DFT results

PBE0-D3(BJ) on r²SCAN+rVV10 geometries gives one triplet O2 molecule in amorphous Na2Si2O5 (at one cell's bottleneck, in a ring of 1 Na, 5 Si and 6 O atoms, centred 1.99 Å from the nearest atom of the undisturbed glass, closest contact O to Na 2.40 Å) (remark: not checked against measurements; a learned potential made the glass; bonds of the glass change; the search can miss sites where the gas takes an electron or reacts) a permeation barrier (highest point on the lowest-barrier path through the glass, relative to the free gas) of 1.57 eV and an activation energy for diffusion, from the most stable site to the top of the easiest path through the glass of 1.51 eV.